one-shot HSE06 on r²SCAN+rVV10 orbitals and geometries gives a free-standing (111) film of 6 cation layers cut from polar orthorhombic (Pca21) ZrO2 (polar axis c, 1×2 cell, with 2 × (OH⁻ added on the positive face and H⁺ added on the negative face), doped with 2 La for Zr and 1 O vacancy per 92 Å² cell, dopants in the outermost cation layer at the polarization's positive face) (remark: not checked against measurements) a solution energy (hexagonal La₂O₃ consumed, monoclinic ZrO₂ formed) of -1.620 eV per La.